DFT results

Within MACE-MPA-0+D3(BJ) (machine-learned potential), Ba2BiCa2PS in No. 107 is found to have an elastic constant C11 of 90.52 GPa, an elastic constant C12 of 14.87 GPa, an elastic constant C13 of 10.97 GPa, an elastic constant C33 of 72.41 GPa and an elastic constant C44 of -113.8 GPa. Ba2BiI in No. 123 was studied in PBEsol, where its elastic constant C13 equals 5.67 GPa, its elastic constant C33 equals 81.01 GPa, its elastic constant C44 equals 7.46 GPa, its Poisson's ratio (Hill average) equals 0.281, its longitudinal speed of sound in a polycrystal equals 2.734 km/s and its transverse speed of sound in a polycrystal equals 1.508 km/s. Within HSE06, AgCu2Rh in No. 25 is found to have a density of states within about 0.2 eV of the Fermi level of 0.408 states/eV per atom. CoGe2 in I4/mmm was studied in r2SCAN, where its density of states within about 0.2 eV of the Fermi level equals 0.513 states/eV per atom, its mean Fermi velocity equals 5.381 10⁵ m/s, its shear modulus (Hill average) equals 36.06 GPa, its Young's modulus (Hill average) equals 99.16 GPa, its energy relative to the I4/mcm structure equals 323.6 meV/atom and its Poisson's ratio (Hill average) equals 0.375. Within r²SCAN+SOC, NiSn2U in No. 129 (remark: not the ground state) is found to have a magnetic moment of 0.57 μB/atom. Within PBEsol, Ba4MgIn3 in R-3m is found to have a density of states within about 0.2 eV of the Fermi level of 0.790 states/eV per atom, a shear modulus (Hill average) of 14.01 GPa, a Young's modulus (Hill average) of 35.19 GPa, an elastic constant C11 of 50.26 GPa, an elastic constant C12 of 14.13 GPa and an elastic constant C13 of 7.82 GPa. Bi2FeY6 in No. 189 (fixed Y6FeSb2 cell) was studied in PBEsol+DMFT, where its largest lasting moment of a d shell in the paramagnet equals 0.422 μB, its largest instantaneous moment of a d shell equals 1.905 μB and its mass enhancement of the quasiparticles equals 1.106. CoGa2 in No. 123 was studied in HSE06 (remark: doubtful: it includes the strain energy of another functional's geometry), where its formation energy equals -0.12 eV/atom.